DFT results

Task: estimate the RPBE//r²SCAN+rVV10 result for the reaction O-H* + SiH3(NsBu2) → O-SiH2(NsBu2)* + H2 (first ligand exchange; NsBu2 = di-sec-butylamido) on α-cristobalite SiO2(101) with 4.9 single silanols per nm² (1.63 nm² cell) (remark: not checked against measurements).
Answer: energy change on reactant adsorption (adsorbed minus separated) 0.26 eV, E$_{rxn}$ (non-interacting reactants to non-interacting products) -0.43 eV, E(separated products) − E(separated reactants) at the best site found -0.72 eV, reaction energy ΔE$_{r}$ before product desorption, referenced to the separated reactants -0.41 eV and gaseous product desorption energy -0.02 eV

Q: What does rev-vdW-DF2//r²SCAN+rVV10 give for the etch step (*Si)2(*SiCl)SiCl + Cl(g) → (*Si)(*SiCl)SiCl2 + *Si• (Cl• breaking the Si-Si back bond; biaxially strained by -2%) on Si(100)-(2×1) surface with every surface dimer terminated by one Cl per atom (1.14 nm² surface cell) (remark: not checked against measurements; its electronic state is in doubt; the radical is already chemically bound; without the halogen atom's spin-orbit coupling)?
A: The energy of adsorption before the reaction step (negative if bound) is -1.56 eV.

Task: estimate the RPBE//r²SCAN+rVV10 result for the reaction H2O(g) → OH* + H* (dissociative adsorption) at the two atoms of one dimer (bare Ge and bare Ge) on otherwise Cl-covered Ge(001)-2×1 (2.56 nm² cell) (remark: not checked against measurements).
Answer: energy of adsorption before reaction, with negative values for bound states -0.68 eV and ΔE$_{rxn}$ from the separated reactants to the product -0.69 eV

Q: What does HSE06-D3(BJ)//r²SCAN+rVV10 give for the reaction N-H* + GaCl3 → N-GaCl2* + HCl (first ligand exchange) on GaN(10$\bar{1}$0) with NH$_{2}$ and H coadsorbed on all surface Ga and N sites, respectively (one per site) (0.99 nm² supercell) (remark: not checked against measurements)?
A: The energy change on reactant adsorption (adsorbed minus separated) is -2.54 eV, the E$_{rxn}$ (non-interacting reactants to non-interacting products) is -1.13 eV, the E(separated products) − E(separated reactants) at the best site found is -1.51 eV, the reaction energy ΔE$_{r}$ before product desorption, referenced to the separated reactants is -2.81 eV and the gaseous product desorption energy is 1.68 eV.

Q: What does HSE06-D3(BJ)//r²SCAN+rVV10 give for the etch step (*N)2(*NH)SiCl + HF(g) → (*N)2SiClF + *NH2 (HF breaking the Si-N back bond (to *NH)) on β-Si3N4(0001) with 6.0 Cl and 6.0 NH per nm² (1.50 nm² cell) (remark: not checked against measurements)?
A: The energy change on adsorption of the intact reactant (negative if bound) is -0.14 eV.

Q: What does r²SCAN+rVV10 give for the ligand transfer F* + AlCl(CH3)2 → CH3* + AlFCl(CH3), which hands CH3 to a top Al atom (originally bonded to 2 O and 2 F; already with 2 CH3 in place of as many F) on fluorinated α-Al$_{2}$O$_{3}$(0001) with 10.2 F/nm² (1.37 nm² surface cell) (remark: not checked against measurements; the starting surface has a lower form)?
A: The energy of adsorption before the reaction step (negative if bound) is -1.58 eV and the ΔE from separated reactants to adsorbed products, prior to desorption is 0.72 eV.